Na2Mg2Si2O7 [P-31m] by MACE-MPA-0 (machine-learned potential) → elastic modulus C44 29.25 GPa, Hill-averaged Poisson ratio 0.295, longitudinal wave speed cL in a polycrystal 7.833 km/s, isotropic aggregate VS 4.221 km/s, elastic Debye temperature θD 627.1 K
Ba₂SrMgS₄ [P2/m] by DD-r²SCANH → computed energy gap 3.69 eV